Calculated properties

| formula | symmetry | case | method | cell volume per atom [Å3/atom] |
|---|---|---|---|---|
| orthorhombic NiPtCu3 | Imm2 | - | SevenNet-l3i5 (machine-learned potential) | 12.5 |
| tetragonal Ba3LaTa4Ir4 | I4mm | - | PET-MAD-S 1.6 (machine-learned potential) | 27.0 |
| tetragonal Rh8Cu | I4/mmm | pressure: 16 GPa | GGA-PBEsol | 12.8 |
| VMn2 | Fd-3m | - | MS2 | 11.4 |
| trigonal germanium diselenide | P-3m1 | - | rev-vdW-DF2 | 23.0 |
| tetragonal Ta2CrRu | P4/mmm | - | PET-OMat-S (machine-learned potential) | 15.3 |
| Nb4Ni3Ir5 | Pm | - | GGA-PBEsol | 14.4 |
| hexagonal Na2Hg2GeSn | P-6m2 | - | DFT-LDA | 21.7 |